Computed values

monoclinic Y4AsS2 (space group C2/m, #12)
functional: r2SCAN
occupation n_4d per Y atom: 2.1
mean energy of the filled yttrium 4d states measured from the Fermi level: -2.65 eV
occupation n_4s per As atom: 1.5
mean energy of the filled arsenic 4s states measured from the Fermi level: -11.17 eV
occupation n_4p per As atom: 3.8
mean energy of the filled arsenic 4p states measured from the Fermi level: -3.02 eV

Ag2HgGeSe2S2 (space group C2)
functional: r2SCAN+rVV10
occupation n_4d per Ag atom: 9.8
silver 4d band centre (filled states only, valence band top at zero): -3.31 eV
occupation n_5d per Hg atom: 10
mercury 5d band centre (filled states only, valence band top at zero): -6.82 eV
occupation n_4s per Ge atom: 1.3
germanium 4s band centre (filled states only, valence band top at zero): -10.27 eV

tetragonal YRhPO (space group P4/nmm, #129)
functional: r2SCAN
occupation n_2p per O atom: 4.9
mean energy of the filled oxygen 2p states measured from the Fermi level: -4.76 eV

HfFePdAl (space group F-43m)
functional: r2SCAN
occupation n_3p per Al atom: 2.5
mean energy of the filled aluminum 3p states measured from the Fermi level: -3.14 eV

Rh2AgGa2 (space group P4/mbm)
functional: r2SCAN
occupation n_4p per Ga atom: 2.1
mean energy of the filled gallium 4p states measured from the Fermi level: -3.87 eV

Li4MnFe3(BO3)4 (space group P1)
functional: r2SCAN+U
occupation n_2p per O atom: 5.1
oxygen 2p band centre (filled states only, valence band top at zero): -4.58 eV

Ta4CTe5 (space group C2/m)
functional: r2SCAN
occupation n_5p per Te atom: 4.3
mean energy of the filled tellurium 5p states measured from the Fermi level: -3.34 eV

hexagonal Ba-Pd-In-Sn compound Ba3PdIn3Sn2 (space group P-62m, #189)
functional: r2SCAN
occupation n_5p per Ba atom: 6.0
mean energy of the filled barium 5p states measured from the Fermi level: -13.59 eV
occupation n_4d per Pd atom: 9.4
mean energy of the filled palladium 4d states measured from the Fermi level: -2.58 eV
occupation n_5s per In atom: 1.3
mean energy of the filled indium 5s states measured from the Fermi level: -5.16 eV

tetragonal Ag-Ga-Sn compound AgGa2Sn2 (space group P4/mbm, #127)
functional: r2SCAN
occupation n_4d per Ag atom: 9.8
mean energy of the filled silver 4d states measured from the Fermi level: -5.01 eV
occupation n_4s per Ga atom: 1.3
mean energy of the filled gallium 4s states measured from the Fermi level: -5.99 eV
occupation n_4p per Ga atom: 2.1
mean energy of the filled gallium 4p states measured from the Fermi level: -4.02 eV

monoclinic lanthanum osmium oxide La3Os2O10 (space group C2/m, #12)
functional: r2SCAN
occupation n_2p per O atom: 4.8
oxygen 2p band centre (filled states only, valence band top at zero): -3.57 eV

monoclinic aluminum rhodium bromide Al2RhBr8 (space group C2/m, #12)
functional: r2SCAN+rVV10
occupation n_3p per Al atom: 1.6
occupation n_4d per Rh atom: 8.0
rhodium 4d band centre (filled states only, valence band top at zero): -1.66 eV
occupation n_4p per Br atom: 5.3
bromine 4p band centre (filled states only, valence band top at zero): -2.92 eV

orthorhombic Ba-Ag-Zn compound Ba2Ag3Zn (space group Fmmm, #69)
functional: r2SCAN
occupation n_5p per Ba atom: 6.0
mean energy of the filled barium 5p states measured from the Fermi level: -14.20 eV
occupation n_4d per Ag atom: 9.9
mean energy of the filled silver 4d states measured from the Fermi level: -5.01 eV
occupation n_3d per Zn atom: 10
mean energy of the filled zinc 3d states measured from the Fermi level: -7.58 eV